- SnPbSSe(11-20) surface (R3m), thickness t = 8.4 Å: PET-MAD-S 1.6 (machine-learned potential) surface formation energy 0.18 J/m²
- Zr2Br5Cl3 (P1): PBE+D3(BJ) (remark: doubtful) hole effective mass (harmonic mean over directions) 1.610 m₀
- L12 PtFe3, neutral missing Pt atom, simulation box of 32 atoms: GGA-PBEsol average DOS within approximately ±0.4 eV of the Fermi level 1.179 states/eV per atom, DOS spin polarization near EF -39.35 %, net spin magnetisation per cell 65.55 Bohr magnetons, max. atomic spin moment ms 2.627 Bohr magnetons
- Hg3MgO4 (P3m1): GGA-PBEsol cell volume per atom 15.8 Å^3/atom